Calculated properties

crystal & symmetry & case & functional & result \\
\hline
GeO$_{4}$Si & P2$_{1}$/c & uniaxial [001] strain of +1.5% & PBE+D3 & electron effective mass 0.35 m0 \\
beta-Mg$_{2}$O$_{4}$Si & - & uniaxial [001] strain of +1% & PBEsol & energy difference ΔE with respect to the unstrained lattice 0.557 meV per atom; uniaxial stress (tension positive) 2.073 GPa \\